{"compound": "Ba2Zn2BrF7", "space_group": "P21/m", "method": "r2SCAN", "net moment [μB per atom]": 0.00}
{"compound": "PdB5P7O26", "space_group": "P2", "method": "r2SCAN", "net moment [μB per atom]": 0.00}
{"compound": "PtZr4N3", "space_group": "P63/mmc", "method": "r2SCAN", "net moment [μB per atom]": 0.00}
{"compound": "Bi4As4O11S", "space_group": "Pc", "method": "r2SCAN+D4", "net moment [μB per atom]": 0.00}
{"compound": "RuGd₂N₃", "space_group": "Immm", "method": "r2SCAN", "net moment [μB per atom]": 2.23}
{"compound": "SnAuTe", "space_group": "P2₁3", "method": "r2SCAN+rVV10", "net moment [μB per atom]": 0.00}
{"compound": "Ni₃SiH", "space_group": "R3̄c", "method": "r2SCAN", "net moment [μB per atom]": 0.00}
{"compound": "BeCo₃Si₄", "space_group": "C2/m", "method": "PBEsol", "net moment [μB per atom]": 0.00}